{"compound": "WPt", "space_group": "Pmma, orthorhombic", "method": "HSE06", "bulk modulus B [GPa]": 333}